Computed values

the reaction Si3H8* → SiH3SiH2* + SiH3* on Si-terminated C54-TiSi2(111) precovered with 5.9 I per nm², 1.36 nm² cell by optB88-vdW//rev-vdW-DF2 (remark: the same calculation in rev-vdW-DF2 missed its lab check on clean surfaces' barriers; the layer rearranges into a higher form than its reference, and a lower one may exist; the surface itself rearranges; the layer has a lower arrangement that the search missed) -> reverse activation barrier from the separately adsorbed products 1.61 eV
surface reaction Mo(C6H6)(ads) → Mo(ads) + C6H6(ads) on Mo(321) (O precoverage 16.2 nm⁻²), 1.11 nm² cell by optB88-vdW//rev-vdW-DF2 (remark: the same calculation in rev-vdW-DF2 missed its lab check on clean surfaces' barriers; the surface itself rearranges; the layer rearranges into a higher form than its reference, and a lower one may exist; a lower path may have been missed; only an estimate, as no saddle converged; the top lies below the separated reactants or products) -> reverse activation barrier from the separately adsorbed products -0.15 eV
CH3CH2I* dissociation to CH3CHI* + H* on F/Rh(111) with 9.9 F atoms/nm², 1.01 nm² cell by r2SCAN+rVV10//rev-vdW-DF2 (remark: the same calculation in rev-vdW-DF2 missed its lab check on clean surfaces' barriers; an adsorbed state may be short-lived; the slab's lower magnetic state isn't used) -> reverse activation barrier from the separately adsorbed products 0.56 eV
SiH3Cl(ad) → SiH2Cl(ad) + H(ad) on RuSi(110) (CsCl prototype, Ru/Si-terminated) with TMM precoverage 2.1 nm⁻², 0.97 nm² cell, tmm: trimethylenemethane by optB88-vdW//rev-vdW-DF2 (remark: the same calculation in rev-vdW-DF2 missed its lab check on clean surfaces' barriers) -> reverse activation barrier from the separately adsorbed products 0.46 eV, energy of the transition state relative to the gas-phase reactant -1.32 eV
reaction HCOOH* → HCO* + OH* on Ir(111) precovered with 1.9 (MeCp) per nm², 1.61 nm² cell by RPBE//rev-vdW-DF2 -> reverse activation barrier from the separately adsorbed products 0.40 eV
the reaction SiH3CH3* → SiH2CH3* + H* on Si-terminated PtSi(011) (axes b < a < c) precovered with 15.8 Si per nm², 1.58 nm² cell by r2SCAN+rVV10//rev-vdW-DF2 (remark: the same calculation in rev-vdW-DF2 missed its lab check on clean surfaces' barriers; the surface itself rearranges; the layer rearranges into a lower form than its reference; an adsorbed state may be short-lived; the search may have missed a lower arrangement of the layer) -> reverse activation barrier from the separately adsorbed products 1.93 eV
elementary step SiH3CH3* → SiH2CH3* + H* on NiSi(111) (Ni/Si termination) precovered with 1.9 cyclopentadienyl (Cp) per nm², 1.54 nm² cell by r2SCAN+rVV10//rev-vdW-DF2 (remark: the same calculation in rev-vdW-DF2 missed its lab check on clean surfaces' barriers) -> reverse activation barrier from the separately adsorbed products 1.50 eV
reaction SiH3Cl* → SiH3* + Cl* on Si-terminated MnP-type RhSi(011) (axes b < a < c) precovered with 12.6 Si per nm², 1.58 nm² cell by rev-vdW-DF2 (remark: this method missed its lab check on clean surfaces' barriers; the surface itself rearranges; the search may have missed a lower arrangement of the layer) -> reverse activation barrier from the separately adsorbed products 1.27 eV
CC(O)O* dissociation into CO2* and C* on Ru(10-15) with 14.8 preadsorbed O atoms per nm², 1.35 nm² cell by optB88-vdW//rev-vdW-DF2 (remark: the same calculation in rev-vdW-DF2 missed its lab check on clean surfaces' barriers; the surface itself rearranges; the layer rearranges into a higher form than its reference, and a lower one may exist; the search may have missed a lower arrangement of the layer) -> reverse activation barrier from the separately adsorbed products 2.16 eV
transfer of one iodine atom from SiH2I2* to the surface, leaving SiH2I*, on CoSi(100) (Co/Si-terminated, 3.4 preadsorbed CH2CHCH2/nm²), 1.17 nm² cell by optB88-vdW//rev-vdW-DF2 (remark: the same calculation in rev-vdW-DF2 missed its lab check on clean surfaces' barriers; the layer rearranges into a higher form than its reference, and a lower one may exist; the barrier may be too high, as the path starts above the reactants' lowest state) -> reverse activation barrier from the separately adsorbed products 1.53 eV
dissociation of adsorbed Si2H6 into 2 adsorbed SiH3 on the Si-terminated Mo3Si(110) surface precovered with 8.9 Si per nm², 1.35 nm² cell by RPBE//rev-vdW-DF2 -> reverse activation barrier from the separately adsorbed products 2.03 eV, energy of the transition state relative to the gas-phase reactant 1.08 eV
dissociation of adsorbed HI into adsorbed H and I on the Si-terminated (112) surface of tetragonal MoSi2 at an initial oxygen coverage of 14.5 atoms/nm², 1.24 nm² cell by rev-vdW-DF2 (remark: this method missed its lab check on clean surfaces' barriers; the surface itself rearranges; the layer rearranges into a lower form than its reference; the layer has a lower arrangement that the search missed; may include a further rebuilding of the surface) -> reverse activation barrier from the separately adsorbed products 2.55 eV
reaction SiCl* + H* → HCl* + Si* on Ni-terminated δ-Ni2Si(100) (axes b < a < c) precovered with 15.3 Si per nm², 1.05 nm² cell by RPBE//rev-vdW-DF2 (remark: the barrier may be too high, as the path starts above the reactants' lowest state) -> reverse activation barrier from the separately adsorbed products 0.54 eV
surface reaction CH4* → CH3* + H* over IrSi(011), Si-terminated, axes b < a < c, with a preadsorbed F density of 10.2 per nm², 1.57 nm² cell by rev-vdW-DF2 (remark: this method missed its lab check on clean surfaces' barriers; the surface itself rearranges; the layer rearranges into a lower form than its reference; an adsorbed state may be short-lived; the layer has a lower arrangement that the search missed; the search may have missed a lower arrangement of the layer; may include a further rebuilding of the surface; the products may have a lower form, or attract; a reactant or product has no intact minimum) -> reverse activation barrier from the separately adsorbed products 0.43 eV
surface reaction NiCl2* + Si* ⟶ NiCl* + SiCl* over Si-terminated NiSi2(111) with 15.6 nm⁻² of preadsorbed Si, 1.15 nm² cell by r2SCAN+rVV10//rev-vdW-DF2 (remark: the same calculation in rev-vdW-DF2 missed its lab check on clean surfaces' barriers; an adsorbed state may be short-lived; the surface itself rearranges; a lower path, on which other bonds change too, may exist; the path may rise further; only an estimate, as no saddle converged) -> reverse activation barrier from the separately adsorbed products 1.05 eV